{"formula": "amorphous In-Ga-Zn-O (In:Ga:Zn = 1:3:2)", "case": "O atom (bonded to 3 Zn; to 1 Ga and 3 Zn without the defect; 3.46 Å from the defect) at an O vacancy (charge +2; the missing O was bonded to 1 In, 1 Ga and 1 Zn; nearest metals Zn at 2.4 Å, In at 2.9 Å, Ga at 3.2 Å, Ga at 3.3 Å and Ga at 3.4 Å)", "xc": "HSE06 on r2SCAN geometries", "remark": "such values missed their lab check; a learned potential made the glass; the sign means little, as η is near 1", "C_Q (e²qQ/h) of ¹⁷O [MHz]": 2.93}
{"formula": "the gas-phase dissociative electron attachment e⁻ + Ga(O)Me → GaO⁻ + CH3", "xc": "r2SCAN-D4//ωB97X-D3(BJ)", "remark": "not checked against measurements", "thermodynamic threshold (T = 0 K) [eV]": 0.29}
{"formula": "H2S adsorbed on a free sheet of graphene", "case": "coverage 0.77 per nm², intact", "xc": "RPBE-D3//r2SCAN+rVV10", "remark": "not checked against measurements", "binding energy to the surface (negative if bound) [eV]": -0.18}
{"formula": "β-N4Si3", "case": "arsenic substitutional on nitrogen (As_N), charge -3, spin 1/2, on the N site with 3 Si at a mean 1.74 Å, about C1 symmetry, nucleus: Si with 4 N at 1.75 to 1.79 Å, 2.63 Å from the atom with the most spin", "xc": "HSE06", "remark": "this charge is never the stable one; the isotropic part lacks core polarization", "Si-29 contact hyperfine constant [MHz]": -20.3, "silicon-29 dipolar hyperfine coupling constant (A∥ − A_iso)/2 [MHz]": -2.96}
{"formula": "In-Ga-O in the amorphous phase (In:Ga at. ratio 1:1)", "case": "Ga atom (bonded to 4 O; 3.66 Å from the defect) at an O vacancy holding two H (charge 0; as two H on metals; the missing O was bonded to 1 In and 2 Ga; nearest metals Ga at 1.9 Å, Ga at 2.0 Å, In at 2.2 Å, In at 3.2 Å and Ga at 3.2 Å)", "xc": "LAK on r2SCAN geometries", "remark": "such values missed their lab check; a learned potential made the glass", "gallium-71 quadrupolar coupling C_Q [MHz]": -9.0}
{"formula": "reaction Ru(C6H6)* + O* → Ru(cyclo[CCHCHCHCHCH])* + OH* on Ru(0001)", "xc": "RPBE//rev-vdW-DF2", "remark": "this method puts whole depositions too far uphill", "energy of reaction with all species adsorbed separately [eV]": 1.26}
{"formula": "RuI(CO)3 + I⁺ + 2e⁻ channel in the electron ionization of gas-phase RuI2(CO)3", "xc": "PBE0-D3(BJ)//ωB97X-D3(BJ)", "remark": "not checked against measurements; includes a large, rough spin-orbit shift", "thermodynamic threshold (T = 0 K) [eV]": 12.38}
{"formula": "bare AlN(10-10)", "case": "S atom (bonded to 6 F) of intact adsorbed SF6, coverage 1.08 per nm²", "xc": "r2SCAN+rVV10", "remark": "at best metastable, as a reacted form is lower", "d_min(S–F) [Å]": 1.56, "distance from S to its farthest bonded F neighbor [Å]": 1.65, "perpendicular height above the outermost heavy atom of the adsorbate-free substrate [Å]": 3.2}